DFT results

## SiC in F-43m, no. 216, C vacancy at the Si core of the 30° Shockley partial, Burgers vector 1/6⟨112⟩, line along ⟨110⟩, glide plane (111), core structure: glide set, with its core atoms paired along the line, one defect per 12.3 Å of line
r²SCAN results
distance of its best site from the core's centre (charge +1): 1.6 Å
excess Voronoi volume of its best site in the clean core (charge +1): -1.8 %